DFT results

With a fit to the RPA's screening (on r2SCAN's bands), we obtain for Sn<sub>3</sub>WO<sub>6</sub> [C2/c] an inverse range of the dielectric screening of 1.25 Å⁻¹.
With a fit to the RPA's screening (on r2SCAN's bands), we obtain for Ge(SeO<sub>4</sub>)<sub>2</sub> [C2/c] an inverse range of the dielectric screening of 1.37 Å⁻¹.
Calculations on BaZnPF [P4/nmm] with a fit to the RPA's screening (on r2SCAN's bands) yield an inverse range of the dielectric screening of 1.27 Å⁻¹.
With a fit to the RPA's screening (on r2SCAN's bands), we obtain for Pb<sub>2</sub>YSbO<sub>6</sub> [C2/c] an inverse range of the dielectric screening of 1.36 Å⁻¹.
With a fit to the RPA's screening (on r2SCAN's bands), we obtain for MgHgTe2 [I-42d] an inverse range of the dielectric screening of 1.10 Å⁻¹.
With a fit to the RPA's screening (on r2SCAN's bands), we obtain for monoclinic GaAlO<sub>3</sub> an inverse range of the dielectric screening of 1.47 Å⁻¹.
With a fit to the RPA's screening (on r2SCAN's bands), we obtain for In<sub>2</sub>GeTe<sub>6</sub> [C2/c] an inverse range of the dielectric screening of 1.09 Å⁻¹.
Calculations on Lu<sub>2</sub>(CN<sub>2</sub>)<sub>3</sub> [R-3c] with a fit to the RPA's screening (on r2SCAN's bands) yield an inverse range of the dielectric screening of 1.29 Å⁻¹.